| formula | space group | case | theory | remark | result |
|---|---|---|---|---|---|
| α-cristobalite SiO2(101) slab terminated with Cl at an areal density of 4.9 nm⁻² | - | etch step (*O)2SiCl2 + HCl(g) + H2O(g) → (*O)SiCl3 + *OH + H2O(g) (HCl breaking the Si-O back bond, with H2O as the proton's relay; once the site has reacted with 1 HCl), 1.63 nm² supercell | HSE06-D3(BJ)//r2SCAN+rVV10 | not checked against measurements | co-adsorption energy of both molecules before reaction (negative if bound) -0.61 eV; reaction energy (from the separated reactants to the separated products) 0.80 eV; reaction energy (from the separated reactants to the separated products, at the best site found) -0.01 eV; reaction energy (from the separated reactants to the adsorbed products, before desorption) 0.28 eV |
| aqueous-phase reaction of H2O with Ge(GeH3)(OH)2-GeH3 (Ge cluster model) that breaks the Ge-Ge bond | - | pure water, 2 explicit water molecules added, direct reaction, no adduct formed | ωB97M-V/C-PCM//B3LYP-D4 | this method missed its lab check; ωB97M-V's barriers for Ge and SiGe are far above those from measured etch rates | Gibbs energy barrier at 25 °C (largest rise from the reactants or any minimum reached first) 149.4 kJ/mol; log10 of the Eyring rate per bond in s⁻¹ (25 °C, in pure water) -13.4 |
| bismuth at the Σ9 (221)[1-10] symmetric tilt grain boundary in bcc molybdenum | - | 1 solute atom per 0.89 nm² | r²SCAN | not checked against measurements | free-surface segregation energy from a substitutional site in bulk Mo (negative if bound) (solute at its most stable site on either fracture surface) -4.88 eV |
| aluminum nitride | - | Be–Li complex (Be_Al–Li_Al), charge -1, spin 1, about C1 symmetry, nucleus: Al with 4 N at 1.87 to 1.91 Å, 4.64 Å from the atom with the most spin | DD-PBE0 on HSE06 geometries | the isotropic part lacks core polarization | isotropic ²⁷Al hyperfine coupling a -13.2 MHz; axial ²⁷Al hyperfine coupling b (A∥ = a + 2b) 0.51 MHz |
| beta-Ga2O3 | C2/m | Sb on Ga's site, on the Ga site with 6 O neighbours at a mean 2.00 Å, net spin 0 μB at charge +2 and 1 μB at charge +1 | DD-r2SCAN | one charge is never the lowest (negative U); such values missed their lab check | relaxation energy (charge +2, from the geometry of charge +1) 1.62 eV; Huang Rhys factor (charge +2, from the geometry of charge +1) 28; effective phonon energy (charge +2, along the +2/+1 configuration coordinate) 55 meV; effective phonon energy (charge +1, along the +2/+1 configuration coordinate) 43 meV |
| perovskite SrTiO3 with 4 Ca for Sr and 4 Hf for Ti in 8 formula units | - | one quasi-random cell, stress-free, space group P1, pseudocubic axes a ≤ b ≤ c | PBEsol on r2SCAN+rVV10 geometries | not checked against measurements | mean Born effective charge of O along a -2.90 e; mean Born effective charge of O along b -2.84 e; mean Born effective charge of O along c -2.83 e |
| bixbyite indium(III) oxide | Ia-3 | Sn–vacancy complex (Sn_In–v_O), In sublattice position coordinated by 6 O atoms, mean separation 2.19 Å, total spin magnetization 1 μB (charge state +2), 0 μB (charge state +1) | HISS | one charge is never the lowest (negative U); the pair isn't bound at some charges; the host also self-traps holes; such values missed their lab check | vertical emission energy if radiative (hole capture at charge +1) 1.60 eV |
| amorphous 3:2:1 indium-gallium-zinc oxide | - | Ga atom (bonded to 5 O at 1.90 to 1.99 Å), quenched sample no. 8, free of defects | r2SCAN with semicore states | such values missed their lab check; a learned potential made the glass | quadrupole coupling C_Q of ⁷¹Ga 23.1 MHz |
| (100) surface of Si0.5Ge0.5 whose dimers each carry OH on silicon and H on germanium, on alternate sides of the row | - | etch step (*GeH)(*Si)2Si(OH) + HF(g) + HF(g) → (*GeH)(*Si)SiF(OH) + *SiH + HF(g) (HF breaking the Si-Si back bond, with a second HF as the proton's relay), initial d(Si–O) = 1.66 Å, d(Si–Si) = 2.35 and 2.36 Å, d(Si–Ge) = 2.47 Å at the reacting Si, 2.35 Å bond cleaved, 1.22 nm² supercell | HSE06-D3(BJ)//r2SCAN+rVV10 | not checked against measurements; one random arrangement of the alloy | co-adsorption energy of both molecules before reaction (negative if bound) -1.31 eV; reaction energy (from the separated reactants to the separated products) -0.46 eV; reaction energy (from the separated reactants to the separated products, at the best site found) -0.84 eV; reaction energy (from the separated reactants to the adsorbed products, before desorption) -0.94 eV |
| clean Ir(111) | - | I atom (bonded to Ti, and to 3 Ir of the surface) of intact adsorbed TiI4, coverage 0.98 × 10¹⁴ cm⁻² | RPBE ΔSCF on r2SCAN+rVV10 geometries | not checked against measurements; partly dissociated, with a bond stretched by over 18%; at best metastable, as a reacted form is lower | core-level I 3d5/2 binding-energy shift (relative to I bonded to Ti in gaseous titanium tetraiodide, after adding the adsorbate-free surface's work function) -0.83 eV |
| silicon | Fd-3m | W_Si at the 60° perfect dislocation, Burgers vector 1/2⟨110⟩, line along ⟨110⟩, glide plane (111), core structure: glide set, with a 5/7 ring and its core atoms paired along the line, one defect per 15.4 Å of line | HSE06 on r2SCAN geometries | not checked against measurements | most stable charge state (at the core, Fermi level at mid-gap) 0.00 e; most stable charge state (in the bulk, Fermi level at mid-gap) 0.00 e; transition level above the bulk valence band (+1/0, at the core) 0.56 eV; transition level above the bulk valence band (0/-1, in the bulk) 1.11 eV |
| encounter complex for gas-phase conversion of MoO(CH3)Cl3 and Al(CH3)3 into MoO(CH3)2Cl2 and Al(CH3)2Cl by ligand exchange | - | multiplicity: singlet | PBE0-D3(BJ)//ωB97X-D3(BJ) | not checked against measurements | enthalpy at 298 K relative to the separated reactants -35.2 kJ/mol |